Task: estimate the GW (G₀W₀@r2SCAN) result for AuCl<sub>3</sub> (P2<sub>1</sub>/c, #14) (+0.5% equibiaxial strain in (001)).
Answer: computed bandgap energy 3.63 eV

Q: What does AM05 give for Co<sub>3</sub>Ge<sub>2</sub>S<sub>2</sub> (R-3m, #166) ([0001], [1-100] shear strain component = +6.75%)?
A: The computed bandgap energy is 0.00 eV.

Q: What does r2SCAN give for Sr<sub>2</sub>TiBiSe<sub>6</sub> (R-3, #148)?
A: The E<sub>f</sub> is -1.26 eV atom⁻¹.

Task: estimate the B3LYP result for MgLi2SiS4 (Aem2).
Answer: computed bandgap energy 1.27 eV

Task: estimate the PBEsol result for RbMg<sub>4</sub>Bi<sub>3</sub> (P4/mmm, #123).
Answer: single-crystal elastic constant C13 10.95 GPa, single-crystal elastic constant C33 32.37 GPa, single-crystal elastic constant C44 7.40 GPa, Poisson's ratio (Voigt–Reuss–Hill average) 0.270, longitudinal sound speed in the polycrystalline material 2.701 km/s and transverse sound velocity v<sub>t</sub> of the polycrystalline aggregate 1.517 km/s

Q: What does PBEsol give for GeSe<sub>2</sub> (Pbcn, #60)?
A: The atomic volume is 22.6 Å³/atom.

Task: estimate the HSE06 result for Zr<sub>2</sub>Nb<sub>4</sub>FeAs<sub>2</sub> (Amm2, #38).
Answer: computed bandgap energy 0.00 eV

Q: What does r2SCAN+rVV10 give for ZrSn<sub>2</sub>S<sub>6</sub> (P-31m, #162)?
A: The conduction-band effective mass is 0.52 m0.

Q: What does PBEsol give for Pd<sub>4</sub>AuNiSn<sub>4</sub> (Pm, #6)?
A: The atomic volume is 18.3 Å³/atom.

Task: estimate the r2SCAN result for Hg<sub>5</sub>ZnSTe<sub>5</sub> (P3m1, #156).
Answer: atomic volume 32.7 Å³/atom

Q: What does vdW-DF3-opt2 give for L12 Ag<sub>3</sub>In (remark: without LO-TO splitting)?
A: The top zone-centre optical mode is 151 cm⁻¹.

Task: estimate the LDA result for Ga<sub>2</sub>AlNAs<sub>2</sub> (P3m1, #156).
Answer: DOS near E<sub>F</sub> (about ±0.4 eV) 0.097 states/eV per atom